When Zn₇Cu₃Ni₁₂RbTe₂ (space group P4/mmm) is calculated with r2SCAN meta-GGA, the volume per atom is 14 Å³ per atom.
We ran r²SCANh on Ti₁₂Zr₃PdPb₁₆O₄₈ (space group I4mm) and found that its calculated band gap including spin-orbit coupling is 2.20 eV, its mass per unit volume is 7.97 g/cc and its decomposition energy (negative if stable) is 30 meV/atom.
We ran r2SCAN meta-GGA on ZrHfN₂ (space group R-3m) (no spin) and found that its ΔHf is -1.9 eV/atom.
We ran the study of a defect (r²SCAN+rVV10, against HSE06's band edges, with one trapped carrier's self-interaction removed) on Li_Be in Be₃ZnSe₃S (space group Pmn2₁) and found that its defect formation energy at mid-gap under the most favorable growth conditions is -0.21 eV.
When HfTeO₄ (space group Pna2₁) is calculated with r2SCAN meta-GGA, the shear modulus of elasticity is 53 GPa and the modulus of elasticity in tension is 135 GPa.
When the (1 1 0) facet of Al₂ZnMgAs₂Te₂ (space group P-42₁m) is calculated with r2SCAN meta-GGA, the specific surface energy is 0.6 J/m^2.
We ran r²SCAN+rVV10 on Cs2HfS3 (space group Cmcm) and found that its mass per unit volume is 4.57 g/cc, its decomposition energy (negative if stable) is -85 meV/atom and its atomization energy per atom is 4.70 eV/atom.
When HfLi₂N₂ (space group P-3m1) is calculated with HSE06 hybrid DFT, the calculated smallest valence-to-conduction band separation at the same k-point is 3.85 eV and the calculated band gap including spin-orbit coupling is 2.89 eV.
When Zr₃SiO₈ (space group I-42m) is calculated with r2SCAN meta-GGA, the bulk modulus B0 is 228 GPa.
We ran r2SCAN meta-GGA on NaCu3Pd4O12 (space group Im-3) and found that its net magnetic moment μ is 0.0 μ_B/atom.
We ran r2SCAN meta-GGA on the (10-10) surface of ThMnAs2 (space group P-3m1) and found that its E_vac − EF is 4.2 eV.
We ran r²SCAN+rVV10 on trigonal Se and found that its calculated bandgap is 1.1 eV. When Se (P3121) is measured, the band gap is 1.8 eV (0 K).
We ran r²SCAN+rVV10 on Ge2TaNb3Te8 (space group P1) and found that its volume per atom is 26 Å³ per atom.
We ran DFT (PBEsol) on the (100) surface of Ti5Ga2 (space group P21/m) and found that its specific surface energy is 2.2 J/m^2.
We ran HSE06 hybrid DFT on Cs₄Sb₄TeS₇ (space group P-1) and found that its calculated bandgap is 2.4 eV.
We ran r²SCAN+rVV10 on NbCuAg₂Te₄ (space group P-42m) and found that its shear modulus of elasticity is 15 GPa and its modulus of elasticity in tension is 37 GPa.
When Al₂Nb₃C₂ (space group P-6m2) is calculated with r2SCAN meta-GGA, the bulk modulus B0 is 166 GPa.
We ran r2SCAN meta-GGA on Na2CdSiSe4 (space group Pmn21) and found that its mass per unit volume is 3.69 g/cc and its atomization energy per atom is 3.16 eV/atom.
We ran r²SCAN+rVV10 on Sn₁₆Cu₁₅Br (space group R-3m) (remark: with most of the surface rearranged) and found that its weighted surface energy of the Wulff shape is 0.50 J/m^2, its relative area of the most exposed facet family in the Wulff construction is 67 %, its equilibrium crystal shape (ECS) flatness is 3.58, its elongation ratio of the Wulff shape is 1, its Wadell sphericity of the Wulff polyhedron is 0.69 and its formation energy of a 5-nanometer particle is 0.091 eV/atom.
We ran r2SCAN meta-GGA on Nb₂₀GdLi₃O₃₂ (space group P1) (remark: the magnetic order is undecided) and found that its net magnetic moment μ is 0.2 μ_B/atom.
We ran r2SCAN meta-GGA on a neutral Cu vacancy in Cu3PSe4 (space group Pmn21) (Cu-rich) and found that its ΔEf is 0.0 eV.
When orthorhombic WP is calculated with DFT-LDA, the bulk modulus B0 is 251 GPa.
We ran r2SCAN meta-GGA on W2Si (space group P4/nmm) and found that its mass per unit volume is 14.93 g/cc, its decomposition energy (negative if stable) is 10 meV/atom, its atomization energy per atom is 7.02 eV/atom and its electronic density of states at the Fermi level N(EF) is 0.23 per eV per atom.
We ran r²SCAN+U on LiMg7V15AsO32 (space group P1) and found that its calculated bandgap is 0.7 eV.
When In₄PdRh₃ (space group Im-3m) is calculated with r²SCAN+rVV10, the volume per atom is 16 Å³ per atom.
We ran r2SCAN meta-GGA on the (100) surface of Ta2CN (space group I41/amd) and found that its specific surface energy is 1.4 J/m^2.
When Li₄Cu(C₆H₄O₃N)₄(OH)·3H₂O (space group P1) is calculated with r²SCAN+D4, the volume per atom is 10 Å³ per atom.
We ran r2SCAN meta-GGA on Ti2Ru4AlSi (space group P4/mmm) and found that its net magnetic moment μ is 0.0 μ_B/atom.
When CuSr₂AsTe (space group P6₃/mmc) is calculated with r2SCAN meta-GGA, the ΔHf is -1.3 eV/atom.
We ran r²SCAN+rVV10 on the (1 0 -1) facet of Al₃GaN₄ (space group Cm) and found that its electron affinity Eea calculated with a semilocal XC functional is 2.07 eV and its ionization potential (semilocal DFT) is 6.17 eV.
We ran the study of doping limits (r²SCAN, against HSE06's band edges) on Li3InGeSe5 (space group Pna21) and found that its p-type dopability limit above the valence band edge is 0.69 eV, its CBM energy minus n-type Fermi-level pinning energy is 0.70 eV and its lesser of the p-type doping limit above EV and the n-type doping limit below EC is 0.69 eV.
When Ti2Ru3Sb (space group P-3m1) is calculated with r2SCAN meta-GGA, the net magnetic moment μ is 0.1 μ_B/atom.